DFT results

amorphous Sn–Zn–Hf–O (27.6 at.% Sn, 6 at.% Zn, 1.8 at.% Hf and 64.7 at.% O) | r2SCAN with HSE06's shift (remark: a learned potential made the glass) | index of refraction at 633 nm: 2.074
amorphous Ta–Al–O (18.8 at.% Ta, 13.6 at.% Al and 67.5 at.% O) | r2SCAN with HSE06's shift (remark: a learned potential made the glass) | calculated Tauc gap: 4.969 eV | index of refraction at 633 nm: 1.908
amorphous SiCO (atomic ratio Si:C:O = 87:6:7, mass density 2.470 g cm⁻³) | r2SCAN+rVV10 (remark: a learned potential made the glass) | pressure in the simulation cell: 2.0 GPa
amorphous Hf–Zr–Si–O–N (26.1 at.% Hf, 7 at.% Zr, 3.7 at.% Si, 43 at.% O and 20.3 at.% N) | r2SCAN with HSE06's shift (remark: a learned potential made the glass) | calculated Tauc gap: 3.759 eV | index of refraction at 633 nm: 2.316